DFT results

crystal & case & functional & remark & result \\
\hline
dehydrated a-SiO2 surface carrying free OH groups (1.4 per nm²) alongside strained, exposed Si atoms & C atom (bonded to 3 F and C) of intact adsorbed CF3COOH, coverage = 0.69/nm2 & r²SCAN ΔSCF on r²SCAN+rVV10 geometries & its lab check passed, but had no case like this; one small patch, and a learned potential made the glass; the surface is metastable, as it has a lower form; at best metastable, as a reacted form is lower; less sure, as electrons probably drifted into a level that the hole pulls down & C 1s XPS binding energy referred to the vacuum level of the surface before adsorption and calibrated to a single measured peak 299.82 eV \\
bare Ru(0001) slab & C atom (bonded to H, O and C, and to 2 Ru of the surface) of intact adsorbed butanal, coverage = 0.99/nm2 & PBEsol ΔSCF on r²SCAN+rVV10 geometries & its lab check passed, but had no case like this & EB(C 1s) (EF = 0, calibrated to one experimental line) 285.69 eV \\